amorphous SiC:H with a hydrogen content of 42 at.% (simulation cell Si₄₀C₄₄H₆₀), reaction Si-CH3 + H2S → Si-SH + CH4 of one molecule with one Si-CH3 bond, at one 1.85 Å bond picked for a low transition state, with the attacked Si bonded to 4 C, and the leaving C to 3 H and 1 Si at angles of 105°, 111° and 116° to the bond by r2SCAN on r2SCAN+rVV10 geometries (remark: the same calculation in r2SCAN+rVV10 missed its lab check on reaction energies; the glass is a bond-switching model) -> reaction energy ΔE (from the isolated molecule and bare glass, byproduct released as gas, negative if favorable) -0.68 eV
4H-SiC [P6₃mc], Mg_Si–N_C, 4H polytype, charge +1, spin 1, on the hexagonal site of C and the quasi-cubic site of Si, about Cs symmetry, nucleus: Si with 4 C at 1.85 to 1.88 Å, 1.85 Å from the atom with the most spin, mean of 2 alike, the higher in isotropic coupling's size of 2 such by HSE06 hybrid DFT (remark: the isotropic part lacks core polarization) -> Si-29 contact hyperfine constant 13.6 MHz, b(²⁹Si) (A∥ = a + 2b) 0.22 MHz
bare Pt(111), N atom (bonded to 2 C and Si, and to Pt of the surface) of intact adsorbed SiMe3(NMe2), coverage 0.94 per nm² by RPBE ΔSCF on r2SCAN+rVV10 geometries (remark: not checked against measurements) -> core-level N 1s binding-energy shift (relative to N bonded to 2 C and Si in gaseous SiMe3(NMe2), after adding the adsorbate-free surface's work function) 0.76 eV
pristine α-Al₂O₃(11̄02), ordered monolayer of the amine C10H6F17N (R-NH2 → RNH2*, R = 1H,1H,2H,2H-perfluorodecyl), 2.05 molecules per nm², 1 per cell by rev-vdW-DF2 (remark: not checked against measurements) -> reaction energy per molecule relative to the uncoated surface and gas-phase molecules (negative = favorable) -2.52 eV, energy change per unit area on reaction of the gas with the uncoated surface (negative if energy is released) -5.2 eV/nm²
beta-Ga₂O₃, In_Ga–Oᵢ, charge -2, on the O site with 3 Ga at 1.84 to 1.94 Å and the Ga site with 6 O at 1.94 to 2.07 Å by r2SCAN meta-GGA -> average Bader charge of 2 O atoms 1.3 Å from the defect center -1.31 e, Bader charge of one Ga atom 1.9 Å from the defect center 1.95 e, Bader charge of one Ga atom 2.4 Å from the defect center 1.98 e, Bader charge of one O atom 2.6 Å from the defect center -1.32 e, average Bader charge of 2 O atoms 2.7 Å from the defect center -1.31 e, Bader charge of one O atom 2.8 Å from the defect center -1.31 e
α-quartz SiO₂ [P3₂21], N_O–Zr_Si, in its lowest form at each charge by HSE06 hybrid DFT (remark: depends on the cell's size; energies and stresses disagree on it; not checked against measurements) -> pressure coefficient of the (+2/+1) transition level relative to the valence band maximum 69 meV/GPa, d(E_C − E_T)/dp, +2/+1 level 36 meV/GPa
SiHF2 adsorbed on Si/Ti-terminated Ti5Si3(0001) by RPBE//rev-vdW-DF2 (remark: the same calculation in rev-vdW-DF2 missed its lab check; the program warned about an electronic state) -> formation energy relative to HF(g), SiH₄(g) and H₂(g) -3.41 eV
unsupported (111) nanosheet comprising 5 cationic layers of orthorhombic Pca21-HfO₂, polar axis c, with 1 × (3 O replaced by 2 N) on each face per 45 Å² cell by one-shot HSE06 on r2SCAN+rVV10 orbitals and geometries (remark: this method missed its lab check; the k-mesh can miss a band edge) -> ionization energy from the bulk VBM at the positive polar surface 6.62 eV
one adsorbed Bi atom on an Cu(100) substrate by r2SCAN+rVV10 -> energy change for site exchange with a surface atom 0.893 eV
Ni [Fm3̄m], Ni-site Sn impurity at the edge dislocation (b = 1/2⟨110⟩), Burgers vector 1/2⟨110⟩, line along ⟨112⟩, glide plane (111), one defect per 8.7 Å of line by RPBE (remark: the same calculation in r2SCAN missed its lab check) -> defect–dislocation binding energy, positive for attraction 0.55 eV
zinc-blende AlAs, Si_Al–Va_As, charge 0 by r2SCAN meta-GGA (remark: the vacancy's electrons may be shared out unevenly) -> average Bader charge of 3 Al atoms 2.8 Å from the defect center 1.47 e, average Bader charge of 3 As atoms 3.1 Å from the defect center -1.73 e, average Bader charge of 6 As atoms 4.0 Å from the defect center -1.94 e, average Bader charge of 3 Al atoms 4.2 Å from the defect center 1.98 e
non-crystalline In–Ga–Zn oxide with [In]:[Ga]:[Zn] = 10:1:1, In atom (bonded to 6 O; 3.41 Å from the defect) at interstitial H (charge -1; as H on metal; nearest metals Zn at 1.8 Å, In at 1.9 Å, In at 2.9 Å, In at 3.3 Å and In at 3.4 Å) by HSE06 on r2SCAN geometries (remark: such values missed their lab check, which had only other elements; a learned potential made the glass; the structure isn't a minimum in HSE06; usually not the lowest form at this charge) -> QCC C_Q for In-115 -211 MHz
IrO₂ [P4₂/mnm], rutile-type structure, in shear on (110) along [001], other stresses relaxed by r2SCAN meta-GGA (remark: not checked against measurements; approximate; only a few wavevectors were tested) -> critical true stress σ_c (elastic instability occurs first) 29.5 GPa, engineering shear strain γ at first instability 28.6 %
Re_3 cluster adsorbed on a freestanding MoS₂ monolayer with a top-side S vacancy concentration of 1/16, lowest flat-lying form by r2SCAN+rVV10 (remark: the flat form isn't level) -> shortest Re-Re internuclear distance in the cluster 2.29 Å, distance to the nearest surface S atom 2.25 Å, total Bader charge of the cluster 0.84 e, net spin magnetisation of the cluster by Hirshfeld partitioning 0.8 Bohr magnetons, metal–support adhesion energy of the whole cluster, with the free cluster held in its adsorbed shape (positive if bound) 7.74 eV
Si diffusion along the coincidence interface of Rh(111) with O-terminated α-quartz SiO2(0001), matched at 13:4 surface cells, rotated by 13.9°, SiO2 strained by -1.5% and -1.5% by DFT (PBEsol) (remark: the same calculation in r2SCAN missed its lab check; an idealized interface; metastable, as the host can rebuild around the defect; may depend on the cell's width) -> Si interstitial/interstitialcy migration energy, [1̄01] direction 1.34 eV, Si interstitial/interstitialcy migration energy, [12̄1] direction 1.34 eV
splitting of surface-bound CHNH into surface-bound CH and NH on the Si-terminated (210) face of HfSi (b shortest, a longest) by r2SCAN+rVV10//rev-vdW-DF2 (remark: not checked against measurements) -> reaction energy at infinite separation of the adsorbed species -1.15 eV
H₂ adsorbed on (111)-oriented, Al/Sc-terminated Al₃Sc after prior adsorption of 8.6 Cl atoms per nm², 1.16 nm² cell by RPBE//rev-vdW-DF2 (remark: the same calculation in rev-vdW-DF2 missed its lab check on clean surfaces; it binds differently on the clean surface) -> coverage-induced change in adsorption energy from the clean surface (positive if weaker) 0.11 eV
α-GaN, Al_Ga–Nᵢ, charge +2, C1 symmetry, local vibrational mode: the 6th highest of 8, mostly of atoms other than the defect's N and Al, in a phonon gap by r2SCAN meta-GGA (remark: its lab check passed, but had no case like this) -> harmonic frequency ω 444 1/cm, harmonic vibrational wavenumber after ¹⁴N → ¹⁵N isotopic substitution of one N atom 1.18 Å from the defect's N 432 1/cm
hydroxylated anatase TiO₂(001) at a terminal OH coverage of 4.7 nm⁻², surface Ti atom (bonded to 6 O; 1.5 Å below the adsorbate-free surface's top heavy atom) beside intact adsorbed MoF6, coverage 0.78 per nm² by PBEsol ΔSCF on r2SCAN+rVV10 geometries (remark: its lab check passed, but had no case like this; the real surface's full reconstruction is left out; at best metastable, as a reacted form is lower; less sure for a transition metal in a compound) -> Ti 2p3/2 CLS relative to the substrate component -0.01 eV
gas-phase abstraction Rh(EtCp)(chd) + Br → Rh(cyclo[C(CH2CH2)CHCHCHCH])(chd) + HBr, chd: 1,3-cyclohexadiene by collision-limit rate theory on ωB97M-V//ωB97X-D3(BJ) (remark: not checked against measurements; no saddle was found, and the real rate may be far lower) -> upper limit to log₁₀ k at 100 °C (high-pressure limit, k in cm³ molecule⁻¹ s⁻¹) -16.8, upper limit to log₁₀ k at 200 °C (high-pressure limit, k in cm³ molecule⁻¹ s⁻¹) -14.8, upper limit to log₁₀ k at 300 °C (high-pressure limit, k in cm³ molecule⁻¹ s⁻¹) -13.5, upper limit to log₁₀ k at 400 °C (high-pressure limit, k in cm³ molecule⁻¹ s⁻¹) -12.6
V_O near the SiO₂/Si(001) interface, 0.5 Å into the amorphous SiO2 from interface 1 by TASK (remark: one site in one model; one charge is only metastable; the same calculation in HSE06 missed its lab check) -> Fermi energy relative to the Si VBM at which charge states +2 and +1 are equally stable -0.14 eV, Fermi energy relative to the Si VBM at which charge states +2 and 0 are equally stable -1.48 eV, Fermi energy relative to the Si VBM at which charge states +1 and 0 are equally stable -2.81 eV
wurtzite AlN [P63mc], Ge on Al's site next to O on N's site, charge -1, spin 1/2, about C1 symmetry, nucleus: Al with 1 O at 1.84 Å and 3 N at 1.90 to 1.96 Å, 2.77 Å from the atom with the most spin by DD-PBE0 on HSE06 geometries (remark: this charge is never the stable one; the isotropic part lacks core polarization) -> isotropic ²⁷Al HFCC 66.3 MHz, b(²⁷Al) = (A_∥ − A_iso)/2 10.6 MHz
the reaction CoCp(CO)2(g) + 2 Al(C2H5)3(g) → CoAl(s) + AlCp(g) + 4 C2H4(g) + 2 C2H6(g) + 2 CO(g) + H2(g) by RPBE//rev-vdW-DF2 (remark: this method missed its lab check, putting depositions too far uphill) -> ΔE_elec of reaction 2.52 eV, Gibbs free energy of reaction at 200 °C and 1 bar partial pressure of each gas -2.29 eV, Gibbs free energy of reaction at 300 °C and 1 bar partial pressure of each gas -3.18 eV, Gibbs free energy of reaction at 400 °C and 1 bar partial pressure of each gas -4.05 eV
amorphous In-Zn oxide (In:Zn = 5:1), O atom (neighbours Zn at 1.89 Å (which has 4 O), In at 2.07 Å (5 O), In at 2.14 Å (5 O), In at 2.34 Å (4 O); 2.79 Å from the defect) at an O vacancy (charge 0; the missing O was bonded to 3 In; nearest metals In at 1.5 Å, In at 1.9 Å, In at 2.7 Å, In at 2.8 Å and Zn at 2.9 Å), 1 eV broadening, energy scale calibrated to ZnO's measured peak by r2SCAN with a full core hole (remark: not checked against measurements; a learned potential made the glass) -> maximum cross-section σ_max of the 1st of 2 O K-edge absorption peaks 1.02 Mb, peak absorption cross section at the oxygen K edge (2nd peak out of 2) 0.68 Mb